Computed values

A neutral Si vacancy in NiSiP2 [P-4m2] (32-atom cell) was studied in HISS, where its density of states within about 0.4 eV of the Fermi energy equals 0.271 states/eV per atom.